compound & symmetry & method & elastic constant C$_{44}$ [GPa] & elastic constant C$_{55}$ [GPa] & elastic constant C$_{66}$ [GPa] & elastic constant C$_{15}$ [GPa] & elastic constant C$_{25}$ [GPa] & elastic constant C$_{35}$ [GPa] \\
\hline
Bi2Te2O5(TeO3)2 & P21/c & r²SCAN & 22.4 & 20.7 & 37.1 & -5.4 & 11.9 & 5.1 \\